| Crystal | Symmetry | System | Method | Result | measured |
|---|---|---|---|---|---|
| Zr3VPd4Pb4 | P-43m | (310) facet | r2SCAN meta-GGA | surface energy 1.43 J/m² | - |
| Si2O3Se | Ima2 | - | r2SCAN meta-GGA | bulk modulus 26 GPa | - |
| Fe2AgGe | P-1 | - | r2SCAN meta-GGA | formation energy 0.00 eV per atom | - |
| Ca2Mg7Al3P9 | P63 | - | r2SCAN meta-GGA | magnetic moment 0.00 μB per atom | - |
| SiSeF8 | P-3 | - | r2SCAN+rVV10 | volume 13.7 Å³ per atom | - |
| In2B3 | P21/m | - | r2SCAN meta-GGA | magnetic moment 0.00 μB per atom | - |
| LiMn2Pd3 | P4/mmm | - | r2SCAN meta-GGA | magnetic moment 0.00 μB per atom | - |
| Hf3Ti2Co2Pd13 | P4/mmm | - | r2SCAN meta-GGA | volume 15.0 Å³ per atom | - |
| WC-type niobium nitride | - | - | r2SCAN meta-GGA | density 8.17 g/cm³; cohesive energy 6.94 eV/atom; states at Fermi level 0.083 per eV per atom | NbN (NaCl type, Fm-3m): cohesive energy = 7.49 eV per atom; NbN (fcc, Fm-3m): density = 8.47 g/cm³ |
| SiAs2S5 | P21/c | - | r2SCAN meta-GGA | calculated least direct gap 2.65 eV | - |
| Be2Sb2O7 | P-1 | - | DFT (PBEsol) | density 5.45 g/cm³; energy above competing phases -22 meV/atom | - |
| Fe6CN3 | P1 | - | r2SCAN meta-GGA | density 6.47 g/cm³; energy above competing phases 238 meV/atom; cohesive energy 4.86 eV/atom; states at Fermi level 0.51 per eV per atom | - |
| Fe3ZnAl4 | Im-3m | - | DFT (PBEsol) | density 5.90 g/cm³; energy above competing phases 57 meV/atom; states at Fermi level 0.66 per eV per atom | - |
| ZnBeSe2 | I-42d | compare: mixture | BEEF-vdW | formation energy in BEEF-vdW -0.737 eV per atom; spread of the formation energy over BEEF-vdW's ensemble 0.112 eV per atom; spread of the energy above the mixture of its competing phases 8 meV per atom; share of the ensemble in which it lies below the mixture of its competing phases 5 % | - |
| CsNaPdTe2 | Cmc21 | - | HSE06 hybrid DFT | calculated band gap 1.36 eV | - |
| VFe4Co | P4/mmm | - | r2SCAN meta-GGA | magnetic moment 1.74 μB per atom | - |
| Ba2Ge2Bi | C2/m | - | r2SCAN meta-GGA | density 6.22 g/cm³; energy above competing phases 56 meV/atom; cohesive energy 3.58 eV/atom; states at Fermi level 0.14 per eV per atom | - |
| Cd7Fe23O40 | P1 | - | r2SCAN+U | formation energy -1.59 eV per atom | - |
| mercury telluride | P42/mnm | (301) facet | r2SCAN+rVV10 | surface energy 0.18 J/m² | - |
| MgNi15Ge4 | P4/mmm | - | r2SCAN meta-GGA | bulk modulus 199 GPa | - |
| NbFeBe4 | F-43m | double counting: fixed, bands: r2scan, kelvin: 600 | r2SCAN+DMFT at 600 K with a fixed double counting | magnetic ions' share of the states at the poorer edge of the gap by DMFT, taken as 0 if there is no gap or a wide band sets it 0.00 % | - |
| Ba4MnFeNbSbO12 | P42mc | - | r2SCAN meta-GGA | largest atomic moment 3.85 μB; magnetisation 0.00 T; lead of parallel spins over the best other order -54 meV per magnetic atom | - |
| KCuS | Cmcm | light: 450, lifetime: 1, gap: HSE06, bands: semilocal | AMSET (on r2SCAN's bands) | mobility of electrons in the cell 25.4 cm²/(V s); mobility of holes in the cell 9.5 cm²/(V s) | - |
| Hf4VC3S2 | P-3m1 | (10-14) facet | DFT (PBEsol) | surface energy 1.64 J/m² | - |